DFT results

BEEF-vdW predicts that Au2AgSn (R3m, no. 160) (remark: doubtful) has a mean Fermi velocity ⟨vF⟩ of 9.284 10⁵ m/s.
AM05 gives Ti3Sn (Pm-3m, no. 221) (+1.12% shear strain between [110] and [001]) (remark: doubtful) a mean Fermi velocity ⟨vF⟩ of 1.898 10⁵ m/s.
PBEsol predicts that ZnNiN (P4/mmm, no. 123) has a mean Fermi velocity ⟨vF⟩ of 2.912 10⁵ m/s, a VRH shear modulus G of 45.32 GPa, a Young's modulus E in the Hill approximation of 124.8 GPa, a C11 of 197.7 GPa, a C12 of 113.6 GPa and a C13 of 115.5 GPa.
PBEsol gives PdNiIn2 (P3m1, no. 156) (remark: doubtful) a mean Fermi velocity ⟨vF⟩ of 3.663 10⁵ m/s.
HISS+SOC gives Ag2NiAu (P4/mmm) (at 4.5 GPa) a mean Fermi velocity ⟨vF⟩ of 8.717 10⁵ m/s.
HSE06 gives NiAs-type ScTe (P6_3/mmc, no. 194) (-0.8% uniaxial strain along [11-20]) (remark: doubtful) a mean Fermi velocity ⟨vF⟩ of 5.089 10⁵ m/s.
PBEsol gives Hf2Sn (I4/mmm, no. 139) (+1.5% biaxial strain in the (001) plane) a mean Fermi velocity ⟨vF⟩ of 3.345 10⁵ m/s, a strain-induced change in total energy of 6.327 meV per atom and a mean in-plane stress (negative in compression) of 3.108 GPa.
MS2 predicts that MoP2 (P6/mmm) (remark: doubtful) has a mean Fermi velocity ⟨vF⟩ of 5.653 10⁵ m/s.
r2SCAN-L gives WCo2Pt (P4/mmm, no. 123) a mean Fermi velocity ⟨vF⟩ of 2.125 10⁵ m/s.
LDA predicts that ordered Al0.75Ga0.25 (Pm-3m, no. 221) has a mean Fermi velocity ⟨vF⟩ of 12.92 10⁵ m/s.
mBEEF predicts that CaIn2Sb (P4/mmm) (at 4.5 GPa) (remark: doubtful) has a mean Fermi velocity ⟨vF⟩ of 7.953 10⁵ m/s.
r²SCAN predicts that InMo (P4/nmm, no. 129) (remark: doubtful) has a mean Fermi velocity ⟨vF⟩ of 5.177 10⁵ m/s.
BLYP gives AuAgIn2 (P3m1, no. 156) (at 4 GPa) (remark: doubtful) a mean Fermi velocity ⟨vF⟩ of 9.519 10⁵ m/s.
HSE06 gives LuBi (Pm-3m, no. 221) (remark: doubtful) a mean Fermi velocity ⟨vF⟩ of 5.843 10⁵ m/s.
WC predicts that TaW2Ag (Fm-3m, no. 225) (remark: doubtful) has a mean Fermi velocity ⟨vF⟩ of 2.394 10⁵ m/s.
r²SCAN gives ω-Ti (+1% uniaxial strain along [0001], other dimensions held) a mean Fermi velocity ⟨vF⟩ of 2.201 10⁵ m/s, a strain-induced change in total energy of 1.468 meV per atom and a uniaxial stress σ (positive in tension) of 2.622 GPa.
GAM predicts that Au2CuZn (P4/mmm, no. 123) (remark: doubtful) has a mean Fermi velocity ⟨vF⟩ of 11.71 10⁵ m/s.
r²SCAN predicts that L12 PtCu3 (-2% biaxial strain in the (110) plane) (remark: doubtful) has a mean Fermi velocity ⟨vF⟩ of 5.831 10⁵ m/s.
optB86b-vdW predicts that Ni3Ga (I4/mmm, no. 139) has a mean Fermi velocity ⟨vF⟩ of 1.852 10⁵ m/s.
optPBE-vdW predicts that PtPdCdIn (Pmmm, no. 47) (remark: doubtful) has a mean Fermi velocity ⟨vF⟩ of 7.624 10⁵ m/s.
r²SCAN gives Ru2CuAl (P4/mmm) (remark: doubtful) a mean Fermi velocity ⟨vF⟩ of 3.983 10⁵ m/s.
r²SCAN predicts that FeCoPtNi (Pmmm, no. 47) (+0.5% biaxial strain in the (001) plane) (remark: doubtful) has a mean Fermi velocity ⟨vF⟩ of 4.698 10⁵ m/s.
LAK predicts that GaSnBi2 (Fm-3m, no. 225) (remark: doubtful) has a mean Fermi velocity ⟨vF⟩ of 8.815 10⁵ m/s.
optB86b-vdW gives Sr2PtLi (R3m) (on the lattice of Sr2PtZn) (remark: doubtful) a mean Fermi velocity ⟨vF⟩ of 4.245 10⁵ m/s.